Calculated properties

At the PW6B95-D3(BJ)//ωB97X-D3(BJ) level, the homogeneous gas reaction in which Ti(C2H5)2F2 and Zn(C2H5)2 swap ligands to yield Ti(C2H5)3F and Zn(C2H5)F (remark: not checked against measurements) shows a ΔHr(T = 298 K) of 104.8 kJ/mol.
According to ωB97M-V//ωB97X-D3(BJ), the gas-phase ligand exchange Ti(CH3)Cl3 + SiH2I2 → TiCl3I + SiH2ICH3 (remark: not checked against measurements) has a ΔHr(T = 298 K) of -64.8 kJ/mol, a free enthalpy of reaction ΔrG at 100 °C and 1 bar of -64.2 kJ/mol, a free enthalpy of reaction ΔrG at 200 °C and 1 bar of -63.7 kJ/mol, a free enthalpy of reaction ΔrG at 300 °C and 1 bar of -63.2 kJ/mol and a free enthalpy of reaction ΔrG at 400 °C and 1 bar of -62.5 kJ/mol.
According to r2SCAN-D4//ωB97X-D3(BJ), the homogeneous gas reaction in which Al(C2H5)2F and Zn(C2H5)2 swap ligands to yield Al(C2H5)3 and Zn(C2H5)F (remark: not checked against measurements) has a ΔHr(T = 298 K) of 86.0 kJ/mol.
At the PW6B95-D3(BJ)//ωB97X-D3(BJ) level, the homogeneous gas-phase protolytic reaction between SiF3OH and H2O producing SiF2(OH)2 and HF shows a ΔHr(T = 298 K) of 33.6 kJ/mol.
According to PBE0-D3(BJ)//ωB97X-D3(BJ), the gas-phase ligand exchange between Ta(N(CH3)2)5 and SiH2Cl2 giving Ta(N(CH3)2)4Cl and SiH2ClN(CH3)2 (remark: not checked against measurements) has a ΔHr(T = 298 K) of -79.2 kJ/mol.
According to PBE0-D3(BJ)//ωB97X-D3(BJ), the gas-phase protolysis WH(CH3O)Cp2 + CH3OH → W(CH3O)2Cp2 + H2 (remark: the same calculation in ωB97M-V missed its lab check on transition metals' reaction enthalpies) has a ΔHr(T = 298 K) of 11.9 kJ/mol.
At the r2SCAN-D4//ωB97X-D3(BJ) level, the homogeneous gas reaction in which SnCl2 and Al(C2H5)3 swap ligands to yield Sn(C2H5)Cl and Al(C2H5)2Cl (remark: not checked against measurements) shows a ΔHr(T = 298 K) of -18.1 kJ/mol.
At the PBE0-D3(BJ)//ωB97X-D3(BJ) level, the gas-phase ligand exchange RhCl3 + Si(CH3)3(N(CH3)2) → Rh(N(CH3)2)Cl2 + SiCl(CH3)3 (remark: not checked against measurements; a ground state's spin is unsure) shows a ΔHr(T = 298 K) of -113.1 kJ/mol.
At the CCSD(T)//ωB97X-D3(BJ) level, the homogeneous gas reaction in which MoF6 and In(CH3)3 swap ligands to yield Mo(CH3)F5 and In(CH3)2F (remark: not checked against measurements) shows a ΔHr(T = 298 K) of -2.9 kJ/mol.
According to PW6B95-D3(BJ)//ωB97X-D3(BJ), the homogeneous gas-phase protolytic reaction between YCl3 and HCOOH producing Y(HCOO)Cl2 and HCl (remark: the same calculation in ωB97M-V missed its lab check on transition metals' reaction enthalpies) has a ΔHr(T = 298 K) of -49.0 kJ/mol.
According to PW6B95-D3(BJ)//ωB97X-D3(BJ), the homogeneous gas-phase protolytic reaction between Al(CH3)2Cl and HBr producing Al(CH3)BrCl and CH4 has a ΔHr(T = 298 K) of -158.6 kJ/mol.
At the ωB97M-V//ωB97X-D3(BJ) level, the homogeneous gas-phase protolytic reaction between SiCl(CH3)3 and CH3CH2OH producing SiCl(CH3)2(OCH2CH3) and CH4 shows a ΔHr(T = 298 K) of -112.5 kJ/mol, a free enthalpy of reaction ΔrG at 100 °C and 1 bar of -105.4 kJ/mol, a free enthalpy of reaction ΔrG at 200 °C and 1 bar of -102.5 kJ/mol, a free enthalpy of reaction ΔrG at 300 °C and 1 bar of -99.5 kJ/mol and a free enthalpy of reaction ΔrG at 400 °C and 1 bar of -96.2 kJ/mol.
According to CCSD(T)//ωB97X-D3(BJ), the ligand-exchange reaction SiH2(CH3)(N(CH3)2) + Al(CH3)3 → SiH(CH3)2(N(CH3)2) + AlH(CH3)2 in the gas phase (remark: not checked against measurements) has a ΔHr(T = 298 K) of -3.1 kJ/mol.
According to PW6B95-D3(BJ)//ωB97X-D3(BJ), the gas-phase abstraction MoO2(acac)2 + OH → MoO2(CH3C(O)CHC(CH2)O)(acac) + H2O (acac: acetylacetonate) (remark: the same calculation in ωB97M-V missed its lab check on transition metals' reaction enthalpies) has a ΔHr(T = 298 K) of -105.0 kJ/mol.
According to CCSD(T)//ωB97X-D3(BJ), the homogeneous gas reaction in which SiHCl(CH3)2 and AlH3 swap ligands to yield SiH2ClCH3 and AlH2(CH3) (remark: not checked against measurements) has a ΔHr(T = 298 K) of 7.8 kJ/mol.
At the r2SCAN-D4//ωB97X-D3(BJ) level, the gas-phase ligand-exchange reaction Sb(N(CH3)2)3 + BH3 → SbH(N(CH3)2)2 + BH2N(CH3)2 (remark: not checked against measurements) shows a ΔHr(T = 298 K) of -154.9 kJ/mol.
According to ωB97M-V//ωB97X-D3(BJ), the gas-phase ligand exchange Rh(Me-amd)(CO)2 + Al(CH3)3 → Rh(CH3)(CO)2 + Al(Me-amd)(CH3)2 (Me-amd: N,N'-dimethylacetamidinate) (remark: not checked against measurements) has a ΔHr(T = 298 K) of -8.2 kJ/mol, a free enthalpy of reaction ΔrG at 100 °C and 1 bar of -13.2 kJ/mol, a free enthalpy of reaction ΔrG at 200 °C and 1 bar of -14.9 kJ/mol, a free enthalpy of reaction ΔrG at 300 °C and 1 bar of -16.7 kJ/mol and a free enthalpy of reaction ΔrG at 400 °C and 1 bar of -18.5 kJ/mol.
According to PW6B95-D3(BJ)//ωB97X-D3(BJ), the gas-phase insertion NbF5 + SiHCl → Nb(SiHClF)F4 (remark: the same calculation in ωB97M-V missed its lab check on transition metals' reaction enthalpies) has a ΔHr(T = 298 K) of -166.3 kJ/mol.
At the ωB97M-V//ωB97X-D3(BJ) level, the homogeneous gas-phase protolytic reaction between ReF6 and N2H4 producing Re(NH2NH)F5 and HF (remark: this method missed its lab check on transition metals' reaction enthalpies; spin-contaminated; strong spin-orbit coupling is left out) shows a ΔHr(T = 298 K) of -91.5 kJ/mol, a free enthalpy of reaction ΔrG at 100 °C and 1 bar of -91.1 kJ/mol, a free enthalpy of reaction ΔrG at 200 °C and 1 bar of -91.3 kJ/mol, a free enthalpy of reaction ΔrG at 300 °C and 1 bar of -91.8 kJ/mol and a free enthalpy of reaction ΔrG at 400 °C and 1 bar of -92.5 kJ/mol.
At the PW6B95-D3(BJ)//ωB97X-D3(BJ) level, the homogeneous gas reaction in which HfCl4 and GeH4 swap ligands to yield HfHCl3 and GeH3Cl (remark: not checked against measurements) shows a ΔHr(T = 298 K) of 133.2 kJ/mol.
At the CCSD(T)//ωB97X-D3(BJ) level, the homogeneous gas-phase protolytic reaction between NiClF and HF producing NiF2 and HCl (remark: the same calculation in ωB97M-V missed its lab check on transition metals' reaction enthalpies) shows a ΔHr(T = 298 K) of 45.9 kJ/mol.
According to r2SCAN-D4//ωB97X-D3(BJ), the gas-phase abstraction Ru(C2H5)Cp(CO)2 + F → Ru(CH3CH)Cp(CO)2 + HF (remark: the same calculation in ωB97M-V missed its lab check on transition metals' reaction enthalpies) has a ΔHr(T = 298 K) of -172.9 kJ/mol.
According to ωB97M-V//ωB97X-D3(BJ), SiH2Cl2 oxidative addition to [Ru(dmbd)(CO)2] forming [Ru(SiH2Cl)(dmbd)Cl(CO)2] in the gas phase (dmbd: 2,3-dimethylbutadiene) (remark: this method missed its lab check on transition metals' reaction enthalpies) has a ΔHr(T = 298 K) of -76.7 kJ/mol, a free enthalpy of reaction ΔrG at 100 °C and 1 bar of -6.9 kJ/mol, a free enthalpy of reaction ΔrG at 200 °C and 1 bar of 11.7 kJ/mol, a free enthalpy of reaction ΔrG at 300 °C and 1 bar of 30.1 kJ/mol and a free enthalpy of reaction ΔrG at 400 °C and 1 bar of 48.2 kJ/mol.
According to r2SCAN-D4//ωB97X-D3(BJ), the gas-phase protolysis MoF5 + CH3CH(CH3)OH → Mo(CH3CH(CH3)O)F4 + HF (remark: the same calculation in ωB97M-V missed its lab check on transition metals' reaction enthalpies) has a ΔHr(T = 298 K) of -34.2 kJ/mol.